Computed values

Crystal; Space group; System; Method; Remark; Result
Bi5 La3 Ti1; P6_3/mcm; -; DFT-r2SCAN; -; magnetic moment 0.0 μB per atom
C3 La2 N6; C2/m; -; DFT-r2SCAN; -; "ρ 4.00 g cm⁻³; energy relative to competing phases -335 meV/atom; cohesive energy Ec 6.33 eV/atom"
Na2BaHfSi2O8; P-3; -; DFT-HSE06; -; calculated electronic band gap 6.0 eV
C3 N6 Pr2; C2/m; -; DFT-HSE06; 4f levels left out; calculated electronic band gap 3.6 eV
Ba2 Cr1 O6 Ru1; R-3m; transition: Curie; PBE force theorem, Monte Carlo; -; Curie temperature from the magnetic force theorem 563 K
B4 Mg2 Nb3 O3; P-3m1; -; DFT-PBE; -; calculated electronic band gap 0.0 eV
Sr2GaRuO6; P4/mcc; -; DFT-r2SCAN; -; "maximum magnetic moment on an individual atom 1.44 μB; μ_0M_s 0.00 T; energy gain of the FM state over the most stable alternative spin configuration -100 meV per magnetic atom"
Ba1 K1 O6 W2; P4/mmm; -; DFT-r2SCAN; -; "ρ 8.38 g cm⁻³; energy relative to competing phases 83 meV/atom; cohesive energy Ec 6.06 eV/atom; DOS at the Fermi level 0.15 per eV per atom"
Al1 Li2 Mg1 Na1 S4; P2_1; -; r2SCANh; -; average volume per atom 21 Å3/atom
Ba1 Bi1 S2 Te1; P2_1/c; -; r2SCAN+rVV10; -; "ρ 5.85 g cm⁻³; energy relative to competing phases 44 meV/atom; cohesive energy Ec 3.85 eV/atom; DOS at the Fermi level 0.24 per eV per atom"
B2 Ba1 Mn1 O6; R-3; -; r2SCAN+rVV10; -; magnetic moment 0.0 μB per atom
alpha-manganese sulfate; -; -; r2SCAN+U+rVV10; -; magnetic moment 0.0 μB per atom
strontium hexafluorosilicate (SrSiF6); Fm-3m; -; DFT-r2SCAN; -; formation energy per atom -3.8 eV/atom
Bi1 Np2 O2; I4/mmm; -; DFT-PBE; -; average volume per atom 20 Å3/atom
CsInBr3; I4/m; -; r2SCAN+rVV10; -; average volume per atom 37 Å3/atom
F9 K1 Ti2; P4/mmm; -; DFT-r2SCAN; -; "ρ 2.19 g cm⁻³; cohesive energy Ec 5.04 eV/atom"
P2 S1 Ti1 V2; P6_3/mmc; -; DFT-r2SCAN; -; magnetic moment 0.0 μB per atom
Nb1 Ni1 O4; I4_1md; -; DFT-r2SCAN; -; average volume per atom 11 Å3/atom
Al1 Co2 Pr2; Immm; -; DFT-PBE; -; "ρ 6.97 g cm⁻³; energy relative to competing phases 61 meV/atom; DOS at the Fermi level 0.84 per eV per atom"
uranium diboride (UB2); P6/mmm; -; DFT-r2SCAN; the magnetic order is undecided; "maximum magnetic moment on an individual atom 1.02 μB; μ_0M_s 0.42 T; absolute spin polarisation at the Fermi level 20 %; energy gain of the FM state over the most stable alternative spin configuration 2.4 meV per magnetic atom"
Hf2Ni2Sn; Pm; -; DFT-r2SCAN; -; average volume per atom 18 Å3/atom
Mn3 O5; C2/c; -; r2SCAN+U; -; "ρ 4.97 g cm⁻³; energy relative to competing phases 44 meV/atom; DOS at the Fermi level 0.22 per eV per atom"
B2 K1 Nb1 O6; R-3; -; r2SCAN+rVV10; -; K0 66 GPa
Cl1 I1 Pd1; P2_12_12; -; rev-vdW-DF2; -; "ρ 5.18 g cm⁻³; energy relative to competing phases 36 meV/atom"